DFT results

hydroxylated monoclinic HfO2(-111), with 2.3 terminal OH, 2.3 bridging OH and 2.3 H2O per nm², surface Hf atom (bonded to 7 O, and to F of the adsorbate; 2.4 Å below the adsorbate-free surface's top heavy atom) beside reacted F2 (split into 2 × F (on Hf)), coverage 0.76 per nm² by PBEsol ΔSCF on r2SCAN+rVV10 geometries (remark: its lab check passed, but had no case like this; its calibration, in a metal, may not carry over; other products may be lower; less sure for a transition metal in a compound) → Hf 4f7/2 binding energy (referenced to the vacuum level of the adsorbate-free surface, calibrated to one measured line) 20.77 eV